1. monoclinic HfO2 (P21/c), N on O's site, charge -1, on the O site with 4 Hf at 2.14 to 2.25 Å: r2SCAN Bader charge of Hf (mean over 2 atoms 2.1 Å from the defect's centre) 2.60 e, Bader charge of Hf (mean over 2 atoms 2.2 Å from the defect's centre) 2.61 e, Bader charge of O (one atom 2.6 Å from the defect's centre, the lower in value of 2 sorts there) -1.35 e, Bader charge of O (one atom 2.6 Å from the defect's centre, the higher in value of 2 sorts there) -1.29 e, Bader charge of O (mean over 2 atoms 2.7 Å from the defect's centre) -1.35 e, Bader charge of O (one atom 2.8 Å from the defect's centre) -1.35 e